{"formula": "ZnSn(BO3)2", "sg": "R-3, #148", "xc": "r2SCAN meta-GGA", "B 2p PDOS per atom integrated over occupied states": 1.0, "DOS-weighted average of E − E_VBM over occupied B 2p states [eV]": -4.69, "O 2p PDOS per atom integrated over occupied states": 5.0, "DOS-weighted average of E − E_VBM over occupied O 2p states [eV]": -3.07}
{"formula": "Si", "sg": "Ia-3, #206", "xc": "r2SCAN meta-GGA", "Si 3p PDOS per atom integrated over occupied states": 2.8, "centre of gravity of the occupied Si 3p states with respect to the Fermi energy [eV]": -4.14}
{"formula": "RbTmSnBr6", "sg": "P312, #149", "xc": "r²SCAN+rVV10", "Br 4p PDOS per atom integrated over occupied states": 5.4, "DOS-weighted average of E − E_VBM over occupied Br 4p states [eV]": -2.14}
{"formula": "argyrodite-type Ag7AsS6", "xc": "r2SCAN meta-GGA", "Ag 4d PDOS per atom integrated over occupied states": 9.8, "DOS-weighted average of E − E_VBM over occupied Ag 4d states [eV]": -3.25, "As 4s PDOS per atom integrated over occupied states": 1.4, "DOS-weighted average of E − E_VBM over occupied As 4s states [eV]": -13.45, "As 4p PDOS per atom integrated over occupied states": 2.7, "S 3p PDOS per atom integrated over occupied states": 4.8}
{"formula": "LaTi3O7", "sg": "P21/m, #11", "xc": "r²SCAN+U", "O 2p PDOS per atom integrated over occupied states": 4.9, "DOS-weighted average of E − E_VBM over occupied O 2p states [eV]": -4.91}
{"formula": "Sc3RhPd2Ga3", "sg": "P-62m, #189", "xc": "r2SCAN meta-GGA", "Sc 3d PDOS per atom integrated over occupied states": 1.8, "centre of gravity of the occupied Sc 3d states with respect to the Fermi energy [eV]": -2.22, "Rh 4d PDOS per atom integrated over occupied states": 8.4, "centre of gravity of the occupied Rh 4d states with respect to the Fermi energy [eV]": -2.67, "Pd 4d PDOS per atom integrated over occupied states": 9.2, "centre of gravity of the occupied Pd 4d states with respect to the Fermi energy [eV]": -3.72}
{"formula": "K2DyHoSe4", "sg": "P2/m, #10", "xc": "r²SCAN+rVV10", "K 3p PDOS per atom integrated over occupied states": 6.0, "DOS-weighted average of E − E_VBM over occupied K 3p states [eV]": -13.19, "Dy 5d PDOS per atom integrated over occupied states": 1.8, "Ho 5d PDOS per atom integrated over occupied states": 1.8, "Se 4p PDOS per atom integrated over occupied states": 4.9, "DOS-weighted average of E − E_VBM over occupied Se 4p states [eV]": -1.62}
{"formula": "KGdMnS3", "sg": "Cmcm, #63", "xc": "r²SCAN+rVV10", "K 3p PDOS per atom integrated over occupied states": 6.0, "DOS-weighted average of E − E_VBM over occupied K 3p states [eV]": -13.32, "Gd 5d PDOS per atom integrated over occupied states": 1.9, "Gd 4f PDOS per atom integrated over occupied states": 7.1, "DOS-weighted average of E − E_VBM over occupied Gd 4f states [eV]": -4.35, "Mn 3d PDOS per atom integrated over occupied states": 5.4}
{"formula": "SrNiGeN", "sg": "P4/nmm, #129", "xc": "r2SCAN meta-GGA", "Ni 3d PDOS per atom integrated over occupied states": 8.9, "centre of gravity of the occupied Ni 3d states with respect to the Fermi energy [eV]": -2.14, "Ge 4s PDOS per atom integrated over occupied states": 1.4, "centre of gravity of the occupied Ge 4s states with respect to the Fermi energy [eV]": -9.01, "Ge 4p PDOS per atom integrated over occupied states": 2.6, "centre of gravity of the occupied Ge 4p states with respect to the Fermi energy [eV]": -3.70}
{"formula": "La2CoZnC", "sg": "P4/mmm, #123", "xc": "r2SCAN meta-GGA", "La 5d PDOS per atom integrated over occupied states": 2.4, "centre of gravity of the occupied La 5d states with respect to the Fermi energy [eV]": -2.02, "La 4f PDOS per atom integrated over occupied states": 0.2, "centre of gravity of the occupied La 4f states with respect to the Fermi energy [eV]": -1.59, "Co 3d PDOS per atom integrated over occupied states": 7.6, "centre of gravity of the occupied Co 3d states with respect to the Fermi energy [eV]": -2.43}
{"formula": "Sr3P14", "sg": "P21/c", "xc": "r2SCAN meta-GGA", "P 3p PDOS per atom integrated over occupied states": 3.6, "DOS-weighted average of E − E_VBM over occupied P 3p states [eV]": -3.04}
{"formula": "Ca2CuAuAs2", "sg": "P-6m2, #187", "xc": "r2SCAN meta-GGA", "Cu 3d PDOS per atom integrated over occupied states": 9.8, "centre of gravity of the occupied Cu 3d states with respect to the Fermi energy [eV]": -3.67, "Au 5d PDOS per atom integrated over occupied states": 9.5, "centre of gravity of the occupied Au 5d states with respect to the Fermi energy [eV]": -5.92, "As 4s PDOS per atom integrated over occupied states": 1.7, "centre of gravity of the occupied As 4s states with respect to the Fermi energy [eV]": -12.02}
{"formula": "La2PdZn3Al4", "sg": "P-4m2, #115", "xc": "r2SCAN meta-GGA", "La 5d PDOS per atom integrated over occupied states": 2.4, "centre of gravity of the occupied La 5d states with respect to the Fermi energy [eV]": -2.02, "La 4f PDOS per atom integrated over occupied states": 0.1, "centre of gravity of the occupied La 4f states with respect to the Fermi energy [eV]": -1.59, "Pd 4d PDOS per atom integrated over occupied states": 9.3, "centre of gravity of the occupied Pd 4d states with respect to the Fermi energy [eV]": -3.40}
{"formula": "Hf4AgAuN2", "sg": "Amm2", "xc": "r2SCAN meta-GGA", "N 2p PDOS per atom integrated over occupied states": 4.1, "centre of gravity of the occupied N 2p states with respect to the Fermi energy [eV]": -5.68}
{"formula": "C8H8Cu3Na2O16", "sg": "P-1, #2", "xc": "r²SCAN+U+rVV10", "O 2p PDOS per atom integrated over occupied states": 4.8, "DOS-weighted average of E − E_VBM over occupied O 2p states [eV]": -3.89}
{"formula": "La6SnS5", "sg": "C2/m", "xc": "r²SCAN+rVV10", "La 5d PDOS per atom integrated over occupied states": 2.0, "La 4f PDOS per atom integrated over occupied states": 0.2, "centre of gravity of the occupied La 4f states with respect to the Fermi energy [eV]": -2.27, "Sn 5s PDOS per atom integrated over occupied states": 1.3, "centre of gravity of the occupied Sn 5s states with respect to the Fermi energy [eV]": -7.08, "Sn 5p PDOS per atom integrated over occupied states": 2.9}
{"formula": "Cu5Zn2Ge", "sg": "I4/mmm, #139", "xc": "r2SCAN meta-GGA", "Cu 3d PDOS per atom integrated over occupied states": 9.8, "centre of gravity of the occupied Cu 3d states with respect to the Fermi energy [eV]": -3.49, "Zn 3d PDOS per atom integrated over occupied states": 10, "centre of gravity of the occupied Zn 3d states with respect to the Fermi energy [eV]": -7.92, "Ge 4s PDOS per atom integrated over occupied states": 1.6, "centre of gravity of the occupied Ge 4s states with respect to the Fermi energy [eV]": -9.16}
{"formula": "TiNi7Sb2As2", "sg": "I4/mmm, #139", "xc": "r2SCAN meta-GGA", "Ti 3d PDOS per atom integrated over occupied states": 2.9, "centre of gravity of the occupied Ti 3d states with respect to the Fermi energy [eV]": -2.97, "Ni 3d PDOS per atom integrated over occupied states": 8.8, "centre of gravity of the occupied Ni 3d states with respect to the Fermi energy [eV]": -2.43, "Sb 5s PDOS per atom integrated over occupied states": 1.8, "centre of gravity of the occupied Sb 5s states with respect to the Fermi energy [eV]": -9.62}
{"formula": "Ti5Pd4In", "sg": "Pmmm, #47", "xc": "r2SCAN meta-GGA", "Ti 3d PDOS per atom integrated over occupied states": 2.8, "centre of gravity of the occupied Ti 3d states with respect to the Fermi energy [eV]": -1.70, "Pd 4d PDOS per atom integrated over occupied states": 9.2, "centre of gravity of the occupied Pd 4d states with respect to the Fermi energy [eV]": -3.75, "In 5s PDOS per atom integrated over occupied states": 1.1, "centre of gravity of the occupied In 5s states with respect to the Fermi energy [eV]": -6.48}
{"formula": "AgPO3", "sg": "P21/c, #14", "xc": "r2SCAN meta-GGA", "Ag 4d PDOS per atom integrated over occupied states": 9.9, "DOS-weighted average of E − E_VBM over occupied Ag 4d states [eV]": -1.42, "P 3p PDOS per atom integrated over occupied states": 1.1, "DOS-weighted average of E − E_VBM over occupied P 3p states [eV]": -6.82, "O 2p PDOS per atom integrated over occupied states": 4.9, "DOS-weighted average of E − E_VBM over occupied O 2p states [eV]": -4.29}
{"formula": "Li2CeAcSe4", "sg": "P2/m", "xc": "r²SCAN+rVV10", "Ce 5d PDOS per atom integrated over occupied states": 1.7, "Ce 4f PDOS per atom integrated over occupied states": 1.2, "DOS-weighted average of E − E_VBM over occupied Ce 4f states [eV]": -0.24, "Ac 6d PDOS per atom integrated over occupied states": 1.9, "Ac 5f PDOS per atom integrated over occupied states": 0.4, "DOS-weighted average of E − E_VBM over occupied Ac 5f states [eV]": -2.44}
{"formula": "Y3Zn7Ga4", "sg": "C2/m", "xc": "r2SCAN meta-GGA", "Ga 4p PDOS per atom integrated over occupied states": 3.1, "centre of gravity of the occupied Ga 4p states with respect to the Fermi energy [eV]": -2.88}
{"formula": "Ba2IrAu", "sg": "P21/m", "xc": "r2SCAN meta-GGA", "Ba 5p PDOS per atom integrated over occupied states": 6.0, "centre of gravity of the occupied Ba 5p states with respect to the Fermi energy [eV]": -14.12, "Ir 5d PDOS per atom integrated over occupied states": 8.3, "centre of gravity of the occupied Ir 5d states with respect to the Fermi energy [eV]": -2.55, "Au 5d PDOS per atom integrated over occupied states": 9.8, "centre of gravity of the occupied Au 5d states with respect to the Fermi energy [eV]": -4.69}
{"formula": "Ag4Au4Al", "sg": "I4/mmm", "xc": "r2SCAN meta-GGA", "Ag 4d PDOS per atom integrated over occupied states": 9.9, "centre of gravity of the occupied Ag 4d states with respect to the Fermi energy [eV]": -4.76, "Au 5d PDOS per atom integrated over occupied states": 9.7, "centre of gravity of the occupied Au 5d states with respect to the Fermi energy [eV]": -4.68, "Al 3p PDOS per atom integrated over occupied states": 2.4, "centre of gravity of the occupied Al 3p states with respect to the Fermi energy [eV]": -4.40}
{"formula": "La2Zn4GeSi3", "sg": "P-4m2, #115", "xc": "r2SCAN meta-GGA", "La 5d PDOS per atom integrated over occupied states": 2.3, "centre of gravity of the occupied La 5d states with respect to the Fermi energy [eV]": -3.53, "La 4f PDOS per atom integrated over occupied states": 0.2, "centre of gravity of the occupied La 4f states with respect to the Fermi energy [eV]": -1.84, "Zn 3d PDOS per atom integrated over occupied states": 9.9, "centre of gravity of the occupied Zn 3d states with respect to the Fermi energy [eV]": -8.27}
{"formula": "NiPo2", "sg": "P-3m1, #164", "xc": "r²SCAN+rVV10", "Ni 3d PDOS per atom integrated over occupied states": 8.8, "centre of gravity of the occupied Ni 3d states with respect to the Fermi energy [eV]": -2.30, "Po 6p PDOS per atom integrated over occupied states": 4.1, "centre of gravity of the occupied Po 6p states with respect to the Fermi energy [eV]": -3.45}
{"formula": "CoRh2Ga4", "sg": "R-3m, #166", "xc": "r2SCAN meta-GGA", "Ga 4p PDOS per atom integrated over occupied states": 2.1, "centre of gravity of the occupied Ga 4p states with respect to the Fermi energy [eV]": -4.03}
{"formula": "Rb3Cd2MnF9", "sg": "P-3m1, #164", "xc": "r²SCAN+U", "F 2p PDOS per atom integrated over occupied states": 5.8, "DOS-weighted average of E − E_VBM over occupied F 2p states [eV]": -3.98}
{"formula": "Ti(TeO3)2", "sg": "P21/c, #14", "xc": "r2SCAN meta-GGA", "O 2p PDOS per atom integrated over occupied states": 5.0, "DOS-weighted average of E − E_VBM over occupied O 2p states [eV]": -2.35}
{"formula": "Er2(CO3)3", "sg": "I213, #199", "xc": "r2SCAN meta-GGA", "Er 5d PDOS per atom integrated over occupied states": 1.1, "DOS-weighted average of E − E_VBM over occupied Er 5d states [eV]": -3.04, "C 2p PDOS per atom integrated over occupied states": 1.4, "DOS-weighted average of E − E_VBM over occupied C 2p states [eV]": -5.23, "O 2p PDOS per atom integrated over occupied states": 4.7, "DOS-weighted average of E − E_VBM over occupied O 2p states [eV]": -2.51}
{"formula": "C12H12Cl2CuN2O10", "sg": "P-1, #2", "xc": "r²SCAN+rVV10", "C 2p PDOS per atom integrated over occupied states": 2.8, "DOS-weighted average of E − E_VBM over occupied C 2p states [eV]": -4.89, "O 2p PDOS per atom integrated over occupied states": 4.8, "DOS-weighted average of E − E_VBM over occupied O 2p states [eV]": -3.81, "Cl 3p PDOS per atom integrated over occupied states": 1.4, "DOS-weighted average of E − E_VBM over occupied Cl 3p states [eV]": -7.99}
{"formula": "Ni21Ga2B6", "sg": "Fm-3m", "xc": "r2SCAN meta-GGA", "Ni 3d PDOS per atom integrated over occupied states": 8.8, "centre of gravity of the occupied Ni 3d states with respect to the Fermi energy [eV]": -2.17, "Ga 4s PDOS per atom integrated over occupied states": 1.3, "centre of gravity of the occupied Ga 4s states with respect to the Fermi energy [eV]": -7.53, "Ga 4p PDOS per atom integrated over occupied states": 2.6, "centre of gravity of the occupied Ga 4p states with respect to the Fermi energy [eV]": -4.03}